DFT results

* WSi2/InP(100) contact: r2SCAN with HSE06 band edges (remark: this method failed a lab check: a barrier's change between two contacts on one III–V crystal; this method failed a lab check: a barrier's change between two nitrides or other such compounds on Si or Ge) electron Schottky barrier 0.379 eV, hole Schottky barrier 0.958 eV
* MgCu2(111)/Bi2Se3(0001) interface: r2SCAN+rVV10 minimum interfacial distance 2.34 Å, interface dipole -0.851 eV
* Im-3m Na(111) on P63/mmc V2AlC(0001): r2SCAN+rVV10 work of separation (WoS) 1.38 J/m², minimum interfacial distance 2.83 Å, contact potential difference (CPD) -2.30 eV
* Ni3Se2(10-11)/Ni3B(010) interface: r2SCAN+rVV10 work of separation (WoS) 2.78 J/m², minimum interfacial distance 2.15 Å, contact potential difference (CPD) -0.289 eV
* P21/c La2Si2O7(011) on P4/nmm WO3(001): r2SCAN+rVV10 with HSE06 band edges ΔE_v (film relative to the substrate) 1.04 eV, ΔE_c (film relative to the substrate) 6.33 eV
* tungsten carbide-structured MoC(10−10) with a Cd(0001) overlayer: r2SCAN+rVV10 interfacial cleavage energy 1.59 J/m², work of adhesion (limited to the metal's work of cohesion) 0.919 J/m², contact angle (CA) 0 degrees, equilibrium interfacial distance d_0 2.40 Å
* HoS(100)/YPt2(100) interface: r2SCAN+rVV10 work of separation (WoS) 2.19 J/m², minimum interfacial distance 2.83 Å, contact potential difference (CPD) -2.01 eV
* cubic ZnS(110)/Te(10-10): r2SCAN+rVV10 with HSE06 band edges ΔE_v (film relative to the substrate) -1.62 eV, ΔE_c (film relative to the substrate) 1.37 eV
* Fm-3m Ag(110) on I-42d CuInS2(101), fit 3: r2SCAN+rVV10 with HSE06 band edges (remark: this method failed a lab check: a barrier's change between two metals on one substrate) electron Schottky barrier 0.443 eV, hole Schottky barrier 0.746 eV
* KTaO3–AgTa0.5Nb0.5O3 heterointerface, (001) orientation, at the in-plane lattice constant of KTaO3: a dielectric-dependent hybrid + SOC ΔE_v (first layer relative to the second layer) -0.749 eV, computed energy gap of the first layer 3.77 eV, computed energy gap of the second layer 2.68 eV
* In5P3S3 (space group Pmm2, #25): r2SCAN+rVV10 net spin moment 0.00 μB/atom
* Zn3BeSe4 (space group P-43m), (211) surface: r2SCAN E_surf 0.66 J/m²